Q: What does harmonic transition-state theory on optB88-vdW//rev-vdW-DF2 give for the bond scission of adsorbed SiH3 that gives SiH2* and H* on ruthenium (0001) (remark: the same calculation in rev-vdW-DF2 missed its lab check on barriers)?
A: The base-10 logarithm of the per-site reverse rate constant in s⁻¹ at 300 °C and unit coverages is 12.0.